First-principles data

Calculations on an unsupported nanowire of diameter 0.44 nm with its axis along [001], made of Al3Hf [#139] (D0_22, 8-atom repeat unit (Al6Hf2)) with r2SCAN meta-GGA (remark: partly reconstructed from the ideal cut; magnetic here, unlike the bulk, perhaps spuriously) yield a mean change in bond length after relaxation, relative to the as-cut structure of 2.7 % and a maximum internuclear distance across the wire of 3.3 Å.
Calculations on a free-standing 1.36 nm diameter [100] nanowire of TiSi2 [Cmcm] (36 atoms per repeat, as Ti12Si24) with r2SCAN meta-GGA (remark: magnetic here, unlike the bulk, perhaps spuriously) yield a mean change in bond length after relaxation, relative to the as-cut structure of -0.6 % and a maximum internuclear distance across the wire of 12.7 Å.
With r2SCAN meta-GGA, we obtain for an unsupported nanowire of diameter 0.81 nm with its axis along [100], made of OsSi (osmium monosilicide) [#221] (Os6Si6 per period, 12 atoms in total) (remark: magnetic here, unlike the bulk, perhaps spuriously) a mean change in bond length after relaxation, relative to the as-cut structure of -1.9 % and a maximum internuclear distance across the wire of 7.0 Å.
With r2SCAN meta-GGA, we obtain for a free-standing 0.96 nm diameter [110] nanowire of Al3Zr [I4/mmm] (D023 structure, 24 atoms per repeat, as Al18Zr6) (remark: magnetic here, unlike the bulk, perhaps spuriously) a mean change in bond length after relaxation, relative to the as-cut structure of -1.1 % and a maximum internuclear distance across the wire of 8.4 Å.